Relaxed structures from a DFT study of a Ge vacancy near the interface of SiO2 on Si0.5Ge0.5(001) strained to Si

They can include metastable forms and reference structures, such as a clean host or a free molecule. Learned potentials proposed many of the starting structures, and made any amorphous part.

A periodic cell (Ge43H6O69Si89, charge -4), relaxed in r2SCAN:
207
Lattice="10.8886 0 0 0 10.8886 0 0.5626 0.159 30.5215" pbc="T T T"
O 2.875 8.147 0.132
O 8.389 2.661 0.282
Si 4.423 4.141 0.689
Si 1.712 7.074 0.653
Si 3.948 9.3 0.672
Si 1.35 1.271 0.778
Si 7.296 1.538 0.826
Si 7.557 7.338 0.827
Si 9.179 9.094 0.817
Si 9.453 3.777 0.906
Si 2.815 5.363 1.909
Ge 0.161 8.222 2.036
Ge 5.628 8.187 1.978
Si 2.811 10.849 2.05
Ge 5.739 2.792 2.114
Si 8.386 5.51 2.093
Ge 0.129 2.659 2.245
Si 8.284 10.811 2.175
Ge 4.223 1.356 3.398
Ge 4.137 6.803 3.374
Si 1.504 4.167 3.501
Si 7.043 4.171 3.527
Si 1.549 9.491 3.517
Si 6.869 9.532 3.524
Ge 9.618 1.284 3.606
Ge 9.847 6.738 3.58
Si 2.882 2.764 4.784
Ge 5.519 5.429 4.847
Si 8.337 8.178 4.808
Si 8.375 2.821 4.924
Si 2.6 7.9 4.933
Ge 0.135 10.778 4.943
Ge 5.485 10.832 4.933
Ge 0.661 5.785 5.22
Ge 1.538 1.374 6.227
Ge 6.967 1.403 6.226
Si 9.797 4.2 6.181
Ge 6.968 6.816 6.227
Si 4.024 9.389 6.167
Si 4.114 4.112 6.265
Si 9.648 9.421 6.324
Si 2.606 5.557 7.399
Ge 0.39 7.971 7.383
Ge 0.144 2.771 7.64
Ge 5.567 2.788 7.63
Si 8.345 5.405 7.594
Ge 5.508 8.183 7.614
Si 2.811 10.803 7.614
Si 8.278 10.843 7.62
Ge 4.077 6.722 8.948
Ge 9.716 6.845 8.927
Ge 4.16 1.347 8.973
Ge 9.63 1.342 9.029
Si 1.59 4.114 8.972
Si 6.988 4.109 9.022
Si 1.426 9.465 8.975
Si 6.917 9.522 9.012
Si 8.309 8.159 10.334
Si 2.868 2.751 10.4
Si 8.298 2.754 10.43
Ge 5.569 5.429 10.412
Ge 11.019 5.379 10.373
Si 2.828 8.197 10.376
Ge 11.021 10.826 10.444
Ge 5.531 10.879 10.413
Ge 1.55 1.356 11.819
Ge 6.901 1.398 11.835
Si 4.211 4.07 11.823
Si 9.658 4.08 11.833
Ge 1.52 6.771 11.789
Ge 6.999 6.81 11.809
Si 9.574 9.482 11.78
Si 4.136 9.553 11.801
Ge 5.577 8.248 13.15
Si 8.207 10.805 13.147
Ge 11.063 2.741 13.225
Si 2.893 5.41 13.211
Si 8.326 5.42 13.237
Ge 10.946 8.116 13.171
Ge 5.542 2.793 13.338
Si 2.851 10.873 13.284
Ge 9.605 1.248 14.471
Si 1.447 9.439 14.528
Si 1.581 4.085 14.628
Ge 4.253 6.858 14.583
Si 6.893 9.54 14.643
Si 7.014 4.144 14.697
Ge 9.628 6.777 14.728
Ge 4.151 1.392 14.797
Si 10.919 10.707 15.834
Si 8.362 2.654 15.933
Si 2.791 8.171 15.948
Si 8.253 8.238 16.05
Ge 11.124 5.393 16.076
Ge 5.804 5.702 16.078
Si 3.011 3.003 16.186
Ge 5.605 10.89 16.162
O 1.063 0.843 16.605
Si 10.066 3.607 17.213
Si 4.223 4.609 17.325
Si 3.971 9.596 17.35
Si 9.417 9.75 17.335
Si 7.313 1.163 17.395
Si 1.83 6.575 17.371
Si 0.792 2.008 17.688
O 2.286 2.653 17.692
Ge 6.932 7.175 17.745
O 3.074 5.644 17.924
O 8.411 10.933 17.928
H 3.077 10.525 18.103
O 5.007 3.975 18.626
H 9.653 3.971 18.585
O 6.815 2.006 18.725
O 1.116 7.2 18.714
O 9.986 8.963 18.686
Si 5.34 8.538 18.867
O 11.234 1.256 19.065
Si 6.32 3.406 19.358
O 7.542 4.479 19.442
Si 10.635 7.667 19.413
O 9.596 6.411 19.477
Si 8.002 6.043 19.63
O 5.943 9.829 19.741
O 4.769 7.525 20.059
Si 10.929 1.249 20.631
O 5.847 3.11 20.872
O 11.047 8.133 20.921
O 9.338 1.185 21.004
O 0.666 2.598 21.243
O 7.754 6.335 21.242
Si 5.648 10.4 21.221
O 0.701 10.78 21.246
O 4.655 0.784 21.297
O 3.264 2.961 21.542
Si 4.733 2.343 21.734
Si 4.584 7.67 21.655
O 1.607 4.967 21.931
Si 10.936 9.431 21.867
O 7.043 10.899 21.852
O 3.059 7.271 22.03
Si 8.601 0.252 22.114
Si 1.795 3.348 22.105
O 4.947 9.201 22.075
O 9.355 9.708 22.131
O 5.539 6.678 22.5
Si 7.042 6.116 22.68
Si 2.345 6.077 22.85
O 7.012 4.553 23.143
O 5.238 2.524 23.268
O 0.794 9.161 23.268
O 8.751 0.952 23.555
O 1.553 2.845 23.619
O 3.481 5.246 23.648
O 1.338 6.695 23.944
O 7.742 6.961 23.876
Si 6.229 3.499 24.105
H 1.993 3.272 24.363
Si 0.681 8.08 24.462
O 10.033 7.783 24.773
O 7.233 2.559 24.948
Si 8.124 1.207 25.018
O 5.36 4.358 25.164
Si 3.942 5.122 25.187
Si 8.605 7.222 25.226
O 7.224 10.803 25.447
O 2.769 4.218 25.849
O 4.082 6.587 25.832
O 1.409 8.642 25.765
O 9.374 1.458 26.003
O 8.774 5.818 26.018
O 7.963 8.363 26.184
O 5.454 8.846 26.238
H 2.853 10.602 26.405
Si 6.902 9.564 26.467
O 0.81 2.681 26.689
Si 4.571 7.667 26.95
Si 2.155 9.44 26.968
Si 10.197 2.235 27.165
Si 2.08 3.562 27.174
O 9.392 3.614 27.466
Si 9.024 5.199 27.51
O 3.258 8.389 27.562
O 3.191 2.618 27.851
O 5.34 4.163 27.914
O 5.447 6.835 28.025
O 1.066 9.942 28.039
O 6.954 10.181 27.955
O 1.665 4.768 28.138
O 5.44 1.448 28.241
O 10.255 6.035 28.166
O 7.643 5.372 28.312
O 10.356 1.172 28.364
Si 4.643 2.824 28.551
Si 6.064 5.449 28.63
Si 6.188 0.236 29.053
Si 0.612 5.537 29.115
Si 11.046 10.775 29.116
O 9.942 9.781 29.74
O 1.43 6.731 29.807
O 5.108 10.209 29.824
H 7.85 7.254 29.904
O 7.272 0.938 29.998
O 4.522 3.121 30.119
O 10.874 4.464 30.117
O 5.8 5.373 30.213
O 1.065 0.396 30.32
H 2.491 2.377 30.34

A periodic cell (Ge43H6O69Si89, charge -2), relaxed in r2SCAN:
207
Lattice="10.8886 0 0 0 10.8886 0 0.5626 0.159 30.5215" pbc="T T T"
O 2.888 8.178 0.084
O 8.354 2.626 0.22
Si 4.432 4.145 0.65
Si 1.727 7.099 0.574
Si 3.956 9.321 0.628
Si 1.343 1.257 0.752
Si 7.284 1.505 0.794
Si 9.414 3.741 0.835
Si 7.596 7.298 0.889
Si 9.208 9.072 0.858
Si 2.792 5.389 1.844
Ge 5.642 8.197 1.946
Si 2.81 10.858 2.036
Ge 5.737 2.797 2.086
Si 8.424 5.439 2.112
Ge 0.188 8.117 2.054
Ge 0.103 2.66 2.189
Si 8.314 10.82 2.171
Ge 4.17 6.776 3.314
Ge 4.15 1.454 3.38
Si 1.282 4.364 3.377
Si 7.054 4.134 3.53
Si 1.518 9.507 3.473
Si 6.939 9.483 3.498
Ge 9.613 1.318 3.609
Ge 10.161 6.341 3.583
Si 2.72 2.928 4.785
Ge 5.547 5.441 4.819
Si 8.467 8.025 4.81
Si 2.8 8.082 4.831
Ge 0.142 10.803 4.921
Ge 5.523 10.888 4.883
Si 8.389 2.842 4.969
Ge 1.249 6.531 5.971
Si 9.83 4.342 6.081
Ge 1.501 1.427 6.219
Ge 6.971 1.407 6.223
Si 4.141 4.132 6.23
Ge 6.987 6.803 6.229
Si 4.116 9.485 6.189
Si 9.63 9.455 6.279
Ge 5.554 2.783 7.62
Ge 10.972 2.843 7.587
Si 8.321 5.349 7.581
Si 2.77 5.492 7.57
Ge 0.205 8.101 7.577
Ge 5.563 8.218 7.611
Si 2.815 10.867 7.596
Si 8.278 10.861 7.626
Ge 4.158 1.368 8.986
Ge 9.629 1.386 9.013
Si 1.535 4.089 9.006
Si 6.963 4.103 9.03
Ge 4.159 6.806 9.012
Ge 9.624 6.778 8.982
Si 1.483 9.518 9.004
Si 6.937 9.546 9.034
Si 2.86 2.754 10.418
Si 8.279 2.756 10.44
Ge 5.569 5.424 10.435
Ge 11.01 5.389 10.407
Si 2.841 8.225 10.42
Si 8.288 8.165 10.374
Ge 5.534 10.899 10.419
Ge 11.002 10.852 10.429
Ge 1.54 1.355 11.823
Si 4.198 4.078 11.841
Si 9.646 4.074 11.847
Ge 1.52 6.782 11.806
Ge 6.984 6.811 11.838
Si 9.581 9.492 11.787
Si 4.152 9.579 11.833
Ge 6.899 1.404 11.852
Ge 11.049 2.733 13.233
Si 2.884 5.418 13.228
Ge 10.944 8.122 13.178
Ge 5.571 8.249 13.173
Si 8.205 10.807 13.156
Ge 5.54 2.797 13.347
Si 8.324 5.416 13.258
Si 2.845 10.894 13.3
Ge 9.591 1.252 14.484
Si 1.439 9.445 14.534
Si 1.57 4.078 14.629
Ge 4.247 6.857 14.597
Si 7.005 4.146 14.715
Ge 9.627 6.781 14.731
Si 6.895 9.539 14.652
Ge 4.153 1.399 14.804
Si 10.916 10.718 15.842
Si 8.353 2.657 15.949
Si 2.783 8.169 15.951
Ge 11.11 5.386 16.074
Ge 5.797 5.707 16.092
Si 8.248 8.232 16.06
Si 3.003 2.999 16.194
Ge 5.599 10.887 16.163
O 1.064 0.865 16.584
Si 10.06 3.606 17.228
Si 4.217 4.601 17.332
Si 3.965 9.594 17.35
Si 9.419 9.746 17.347
Si 7.301 1.161 17.404
Si 1.817 6.575 17.372
Si 0.789 2.004 17.7
O 2.281 2.657 17.695
Ge 6.928 7.173 17.755
O 3.058 5.635 17.903
O 8.4 10.926 17.91
H 3.059 10.538 18.067
O 5 3.967 18.622
H 9.645 3.983 18.593
O 6.799 1.998 18.724
O 1.104 7.2 18.705
O 9.984 8.958 18.686
Si 5.329 8.538 18.874
O 11.222 1.224 19.05
Si 6.309 3.399 19.366
O 7.534 4.47 19.419
Si 10.629 7.662 19.423
O 9.587 6.407 19.462
Si 8 6.027 19.635
O 5.937 9.827 19.73
O 4.752 7.516 20.042
Si 10.923 1.231 20.627
O 5.837 3.108 20.875
O 11.042 8.124 20.923
O 9.331 1.166 20.987
O 0.662 2.591 21.208
O 7.745 6.318 21.235
Si 5.642 10.393 21.22
O 0.7 10.766 21.243
O 4.652 0.778 21.281
O 3.255 2.95 21.531
Si 4.569 7.657 21.646
Si 4.721 2.332 21.735
O 7.039 10.883 21.846
O 1.595 4.955 21.919
Si 10.934 9.423 21.876
O 3.046 7.256 22.014
Si 8.596 0.241 22.109
Si 1.783 3.336 22.089
O 4.935 9.189 22.058
O 9.353 9.698 22.132
O 5.527 6.661 22.478
Si 7.026 6.098 22.674
Si 2.336 6.061 22.841
O 6.998 4.538 23.136
O 5.227 2.507 23.266
O 0.79 9.147 23.274
O 8.75 0.954 23.542
O 1.529 2.824 23.598
O 3.474 5.229 23.635
O 1.34 6.681 23.943
O 7.723 6.95 23.864
Si 6.219 3.483 24.102
H 1.976 3.24 24.344
Si 0.671 8.058 24.461
O 10.024 7.749 24.762
O 7.226 2.546 24.947
Si 8.119 1.195 25.005
O 5.348 4.339 25.162
Si 3.928 5.099 25.174
Si 8.593 7.198 25.21
O 7.221 10.785 25.423
O 2.755 4.191 25.836
O 4.065 6.561 25.831
O 1.381 8.619 25.777
O 9.362 1.434 26.004
O 8.747 5.786 25.999
O 7.956 8.338 26.174
O 5.445 8.831 26.201
Si 6.896 9.542 26.43
H 2.829 10.594 26.389
O 0.801 2.644 26.715
Si 4.565 7.657 26.922
Si 2.148 9.425 26.957
Si 10.181 2.203 27.168
Si 2.076 3.536 27.161
O 9.384 3.589 27.476
Si 9.016 5.175 27.486
O 3.262 8.384 27.55
O 3.195 2.602 27.845
O 5.337 4.173 27.905
O 6.94 10.158 27.926
O 5.456 6.846 28.009
O 1.674 4.744 28.136
O 10.255 6.021 28.125
O 1.08 9.921 28.059
O 5.471 1.469 28.227
O 7.651 5.37 28.319
O 10.324 1.126 28.37
Si 4.647 2.829 28.526
Si 6.067 5.46 28.605
Si 6.19 0.229 29.008
Si 0.607 5.531 29.071
Si 11.039 10.741 29.114
O 1.42 6.736 29.768
O 9.98 9.709 29.778
O 5.09 10.235 29.795
O 7.274 0.873 29.997
H 7.975 7.141 29.97
O 4.517 3.125 30.104
O 10.856 4.478 30.095
O 5.793 5.392 30.196
O 1.026 0.388 30.34
H 2.51 2.347 30.319

A periodic cell (Ge43H6O69Si89, charge -1, net moment 1 μB), relaxed in r2SCAN:
207
Lattice="10.8886 0 0 0 10.8886 0 0.5626 0.159 30.5215" pbc="T T T"
O 2.887 8.176 0.083
O 8.354 2.635 0.213
Si 4.43 4.142 0.634
Si 1.721 7.099 0.552
Si 3.949 9.323 0.621
Si 1.341 1.239 0.74
Si 7.279 1.516 0.779
Si 9.419 3.748 0.811
Si 7.555 7.319 0.846
Si 9.173 9.094 0.814
Si 2.79 5.388 1.827
Ge 0.173 8.167 1.99
Ge 5.623 8.205 1.952
Si 2.807 10.849 2.041
Ge 5.739 2.801 2.082
Si 8.391 5.456 2.053
Ge 0.105 2.658 2.168
Si 8.303 10.832 2.161
Ge 4.16 6.757 3.31
Ge 4.158 1.447 3.369
Si 1.31 4.333 3.351
Si 7.059 4.156 3.513
Ge 10.09 6.444 3.474
Si 1.493 9.501 3.465
Si 6.933 9.493 3.487
Ge 9.628 1.318 3.594
Si 2.736 2.916 4.777
Ge 5.548 5.439 4.822
Si 2.735 8.024 4.811
Si 8.462 8.038 4.789
Si 8.437 2.884 4.937
Ge 0.141 10.806 4.925
Ge 5.524 10.885 4.883
Ge 1.2 6.47 6.091
Ge 1.52 1.415 6.216
Ge 6.995 1.43 6.218
Si 4.152 4.117 6.23
Si 9.875 4.33 6.215
Ge 6.993 6.81 6.217
Si 4.093 9.453 6.18
Si 9.626 9.455 6.272
Ge 5.565 2.777 7.624
Ge 11.024 2.797 7.646
Si 2.787 5.442 7.611
Si 8.322 5.397 7.618
Ge 0.169 8.109 7.613
Ge 5.563 8.212 7.606
Si 2.826 10.854 7.596
Si 8.279 10.86 7.62
Ge 4.169 1.357 8.989
Ge 9.621 1.365 9.031
Si 6.972 4.095 9.035
Ge 4.165 6.806 9.018
Ge 9.621 6.793 9.038
Si 1.494 9.514 9.011
Si 6.932 9.549 9.031
Si 1.553 4.068 9.061
Si 2.882 2.732 10.447
Ge 5.576 5.419 10.438
Ge 11.017 5.384 10.434
Si 2.845 8.216 10.43
Si 8.273 8.179 10.399
Ge 11.008 10.842 10.439
Ge 5.538 10.894 10.429
Si 8.286 2.753 10.453
Ge 1.544 1.343 11.838
Ge 1.527 6.781 11.823
Si 9.582 9.494 11.803
Si 4.156 9.573 11.841
Ge 6.901 1.402 11.861
Si 4.213 4.072 11.854
Si 9.648 4.067 11.864
Ge 6.977 6.81 11.851
Ge 11.054 2.724 13.244
Si 2.894 5.414 13.237
Ge 10.946 8.119 13.189
Ge 5.568 8.245 13.188
Si 8.207 10.809 13.167
Si 8.322 5.413 13.268
Si 2.848 10.883 13.311
Ge 5.55 2.795 13.362
Ge 9.591 1.251 14.495
Si 1.441 9.44 14.545
Si 1.578 4.072 14.634
Ge 4.25 6.851 14.611
Si 7.008 4.146 14.731
Ge 9.627 6.778 14.739
Si 6.899 9.537 14.66
Ge 4.157 1.393 14.809
Si 10.919 10.717 15.85
Si 8.359 2.658 15.961
Si 2.786 8.165 15.959
Ge 11.114 5.382 16.074
Ge 5.8 5.707 16.106
Si 8.252 8.231 16.067
Si 3.009 2.993 16.202
Ge 5.602 10.884 16.169
O 1.069 0.874 16.573
Si 10.068 3.605 17.235
Si 4.22 4.596 17.343
Si 7.303 1.159 17.412
Si 1.818 6.572 17.378
Si 3.965 9.595 17.354
Si 9.424 9.746 17.357
Si 0.793 2 17.704
O 2.287 2.651 17.698
Ge 6.932 7.176 17.762
O 3.055 5.626 17.903
O 8.4 10.922 17.912
H 3.055 10.543 18.057
O 5.003 3.964 18.629
H 9.653 3.993 18.596
O 6.8 1.997 18.726
O 1.104 7.197 18.705
O 9.988 8.955 18.689
Si 5.33 8.543 18.88
O 11.217 1.206 19.04
Si 6.314 3.397 19.375
O 7.539 4.47 19.416
Si 10.632 7.66 19.431
O 9.591 6.405 19.459
Si 8.005 6.024 19.639
O 5.936 9.833 19.729
O 4.751 7.518 20.039
Si 10.93 1.228 20.623
O 5.847 3.106 20.882
O 11.046 8.123 20.927
O 9.339 1.167 20.988
O 0.676 2.593 21.179
O 7.747 6.322 21.233
Si 5.646 10.395 21.224
O 0.708 10.765 21.24
O 4.655 0.779 21.289
O 3.263 2.959 21.531
Si 4.568 7.657 21.646
Si 4.725 2.334 21.742
O 7.046 10.883 21.843
O 1.595 4.959 21.909
Si 10.941 9.425 21.879
O 3.043 7.261 22.011
Si 8.602 0.242 22.11
Si 1.785 3.339 22.076
O 4.942 9.187 22.056
O 9.361 9.701 22.136
O 5.524 6.655 22.471
Si 7.025 6.1 22.672
Si 2.334 6.062 22.834
O 7.007 4.54 23.132
O 5.231 2.511 23.273
O 0.8 9.149 23.276
O 8.75 0.957 23.543
O 1.517 2.822 23.581
O 3.476 5.231 23.625
O 1.341 6.678 23.942
O 7.714 6.958 23.862
Si 6.226 3.49 24.102
H 1.971 3.226 24.329
Si 0.671 8.056 24.457
O 10.021 7.752 24.751
Si 8.117 1.199 25.003
O 7.231 2.554 24.952
O 5.359 4.356 25.159
Si 3.934 5.105 25.161
Si 8.59 7.205 25.201
O 7.216 10.792 25.425
O 2.769 4.185 25.825
O 4.058 6.564 25.827
O 1.37 8.611 25.783
O 9.359 1.431 26.008
O 8.743 5.793 25.994
O 7.958 8.344 26.173
O 5.444 8.832 26.198
Si 6.894 9.544 26.423
H 2.817 10.598 26.375
O 0.8 2.652 26.692
Si 4.56 7.661 26.914
Si 2.144 9.427 26.948
Si 2.076 3.54 27.14
Si 10.183 2.214 27.154
O 9.387 3.598 27.472
Si 9.008 5.181 27.476
O 3.262 8.393 27.549
O 3.181 2.606 27.851
O 5.328 4.172 27.905
O 6.935 10.155 27.927
O 5.445 6.848 28.008
O 1.669 4.754 28.11
O 10.239 6.029 28.132
O 1.085 9.927 28.063
O 5.46 1.467 28.223
O 7.645 5.369 28.318
O 10.343 1.153 28.372
Si 4.638 2.828 28.518
Si 6.06 5.462 28.593
Si 6.186 0.23 28.997
Si 0.606 5.533 29.048
Si 11.034 10.751 29.098
O 9.948 9.732 29.745
O 1.42 6.736 29.753
O 5.09 10.242 29.803
H 7.899 7.189 29.928
O 7.267 0.879 29.992
O 4.516 3.117 30.103
O 10.878 4.476 30.087
O 5.791 5.391 30.192
H 2.526 2.303 30.297
O 1.003 0.365 30.359

A periodic cell (Ge43H6O69Si89, charge -1, net moment 1 μB), relaxed in r2SCAN:
207
Lattice="10.8886 0 0 0 10.8886 0 0.5626 0.159 30.5215" pbc="T T T"
O 2.874 8.164 0.135
O 8.372 2.666 0.263
Si 4.421 4.126 0.635
Si 1.704 7.082 0.59
Si 3.944 9.324 0.638
Si 1.324 1.26 0.741
Si 7.286 1.538 0.791
Si 7.52 7.338 0.797
Si 9.143 9.107 0.766
Si 9.438 3.779 0.868
Si 2.814 5.366 1.842
Ge 0.137 8.232 1.956
Ge 5.625 8.223 1.956
Si 2.816 10.876 2.022
Ge 5.729 2.791 2.085
Si 8.343 5.497 2.052
Ge 0.102 2.646 2.211
Si 8.283 10.821 2.151
Ge 4.17 6.768 3.294
Ge 4.221 1.383 3.393
Si 1.52 4.14 3.405
Si 1.502 9.52 3.428
Si 7.025 4.16 3.509
Ge 9.807 6.758 3.475
Si 6.889 9.539 3.51
Ge 9.617 1.272 3.598
Si 2.866 2.796 4.785
Ge 5.528 5.454 4.833
Si 2.647 7.946 4.76
Si 8.356 8.165 4.801
Si 8.381 2.827 4.907
Ge 0.164 10.783 4.932
Ge 5.488 10.836 4.904
Ge 0.58 5.744 4.986
Ge 1.549 1.385 6.226
Ge 6.962 1.392 6.227
Si 4.045 4.23 6.239
Si 9.818 4.224 6.185
Ge 6.981 6.823 6.222
Si 4.031 9.383 6.163
Si 9.76 9.343 6.289
Ge 0.155 2.781 7.638
Ge 5.518 2.827 7.635
Si 8.345 5.412 7.594
Si 2.585 5.648 7.631
Ge 0.438 7.865 7.608
Ge 5.536 8.2 7.608
Si 2.823 10.81 7.605
Si 8.342 10.808 7.635
Ge 4.16 1.35 8.978
Ge 9.636 1.36 9.031
Si 6.986 4.106 9.017
Ge 4.145 6.809 9.039
Ge 9.675 6.779 9.024
Si 1.501 9.481 9.034
Si 6.934 9.533 9.02
Si 1.528 4.105 9.056
Si 2.879 2.74 10.427
Ge 5.585 5.415 10.435
Si 8.292 8.17 10.378
Ge 11.009 10.833 10.445
Ge 5.549 10.898 10.422
Si 8.29 2.753 10.451
Ge 10.996 5.363 10.478
Si 2.867 8.233 10.475
Ge 1.55 1.347 11.832
Si 4.217 4.066 11.846
Ge 1.532 6.777 11.832
Ge 6.992 6.809 11.844
Si 9.582 9.486 11.802
Ge 6.906 1.401 11.858
Si 9.637 4.049 11.894
Si 4.179 9.589 11.864
Si 2.903 5.408 13.241
Ge 10.95 8.117 13.196
Ge 5.589 8.246 13.195
Si 8.21 10.805 13.168
Ge 11.059 2.711 13.258
Si 8.318 5.412 13.281
Si 2.856 10.894 13.32
Ge 5.552 2.791 13.362
Ge 9.595 1.239 14.504
Si 1.448 9.443 14.548
Si 1.585 4.069 14.64
Ge 4.261 6.848 14.611
Si 7.004 4.145 14.74
Ge 9.631 6.779 14.746
Si 6.91 9.537 14.671
Ge 4.162 1.398 14.82
Si 10.927 10.713 15.862
Si 8.363 2.655 15.961
Si 2.794 8.164 15.957
Ge 11.121 5.383 16.078
Ge 5.803 5.709 16.117
Si 8.263 8.234 16.08
Si 3.015 2.998 16.213
Ge 5.608 10.885 16.175
O 1.073 0.879 16.576
Si 10.071 3.607 17.235
Si 7.308 1.163 17.419
Si 4.224 4.602 17.357
Si 1.822 6.577 17.383
Si 3.97 9.593 17.356
Si 9.432 9.75 17.371
Si 0.797 2.003 17.709
O 2.29 2.654 17.708
Ge 6.94 7.179 17.771
O 3.058 5.633 17.914
O 8.405 10.927 17.92
H 3.056 10.539 18.057
O 5.008 3.972 18.643
H 9.65 3.997 18.594
O 6.805 2.005 18.729
O 1.108 7.209 18.706
O 9.989 8.963 18.708
Si 5.336 8.547 18.887
O 11.22 1.211 19.045
Si 6.322 3.403 19.384
O 7.547 4.475 19.424
Si 10.639 7.666 19.443
O 9.6 6.41 19.471
Si 8.014 6.029 19.65
O 5.939 9.841 19.732
O 4.762 7.522 20.047
Si 10.938 1.234 20.63
O 5.861 3.108 20.892
O 11.058 8.128 20.939
O 9.348 1.176 20.998
O 0.687 2.599 21.183
O 7.754 6.327 21.243
Si 5.652 10.402 21.229
O 0.718 10.771 21.245
O 4.662 0.786 21.297
O 3.274 2.969 21.527
Si 4.733 2.341 21.748
Si 4.577 7.664 21.654
O 7.054 10.888 21.843
O 1.604 4.967 21.912
Si 10.952 9.432 21.888
O 3.051 7.269 22.015
Si 8.61 0.249 22.117
Si 1.797 3.347 22.078
O 4.95 9.194 22.062
O 9.371 9.708 22.142
O 5.533 6.664 22.481
Si 7.033 6.107 22.683
Si 2.341 6.071 22.838
O 7.012 4.547 23.142
O 5.232 2.522 23.281
O 0.809 9.162 23.287
O 8.751 0.961 23.552
O 1.535 2.828 23.582
O 3.482 5.241 23.631
O 1.345 6.688 23.943
O 7.723 6.963 23.873
Si 6.228 3.498 24.111
H 1.978 3.243 24.33
Si 0.681 8.065 24.465
O 10.03 7.763 24.756
Si 8.117 1.204 25.012
O 7.231 2.56 24.96
O 5.362 4.366 25.168
Si 3.94 5.12 25.168
Si 8.601 7.216 25.211
O 7.217 10.798 25.437
O 2.771 4.209 25.835
O 4.065 6.581 25.831
O 1.381 8.611 25.794
O 9.358 1.436 26.017
O 8.762 5.808 26.009
O 7.969 8.354 26.183
O 5.455 8.836 26.225
Si 6.905 9.552 26.441
H 2.832 10.597 26.378
O 0.803 2.668 26.667
Si 4.565 7.664 26.931
Si 2.154 9.432 26.957
Si 10.193 2.229 27.148
Si 2.075 3.548 27.14
O 9.398 3.609 27.476
Si 9.014 5.189 27.489
O 3.268 8.398 27.567
O 3.177 2.603 27.842
O 5.33 4.157 27.911
O 6.955 10.165 27.942
O 5.439 6.835 28.023
O 1.657 4.744 28.127
O 1.093 9.943 28.066
O 5.444 1.45 28.23
O 10.236 6.031 28.169
O 7.643 5.364 28.317
O 10.372 1.187 28.375
Si 4.63 2.816 28.52
Si 6.06 5.448 28.6
Si 6.193 0.231 29.013
Si 0.609 5.532 29.074
Si 11.04 10.772 29.095
O 9.917 9.774 29.709
O 1.434 6.733 29.768
O 5.11 10.22 29.814
H 7.805 7.236 29.886
O 7.268 0.915 29.995
O 4.5 3.103 30.105
O 10.897 4.49 30.138
O 5.801 5.365 30.199
H 2.461 2.342 30.281
O 0.999 0.357 30.375
